Calculated properties

trigonal ScGe2SbTe5 in #156; rev-vdW-DF2; effective mass of electrons 0.25 m0